compound & symmetry & system & functional & remark & result \\
\hline
W$_2$N (ditungsten nitride) & I4$_1$/amd & interstitial Ag diffusion & r²SCAN & - & Bader charge of Ag (in the lowest state) -0.60 e; magnetic moment of Ag (in the lowest state) 0 μB; relaxation volume (in the lowest state) 26.5 Å³; shortest Ag-W distance (in the lowest state) 2.38 Å; shortest Ag-N distance (in the lowest state) 2.75 Å \\
WN (tungsten mononitride) & Pm$\bar{3}$m & additional atom of silver, W-site kick-out, with the displaced W kept in the cell & r²SCAN & - & Bader charge of Ag 0.39 e; magnetic moment of Ag 0 μB; relaxation volume 12.1 Å³; shortest Ag-N distance 2.15 Å \\
extra Ag atom in methyl-doped organosilicate glass (SiCOH) at one CH3 to three Si & - & charge state 0, averaged over cells & r²SCAN & the glass is a bond-switching model & Bader charge of Ag (at the transition state of migration) 0.10 e; net spin moment (at the transition state of migration) 1 μB; distance from Ag to its nearest atom (at the transition state of migration) 2.44 Å; strain energy of the glass (at the transition state of migration) 0.18 eV \\
an extra Ag atom in organosilicate glass (SiCOH) with one methyl group to each Si & - & charge +1, mean over cells' lowest sites & r²SCAN & the glass is a bond-switching model & Bader charge of Ag 0.71 e; net spin moment 0.0 μB \\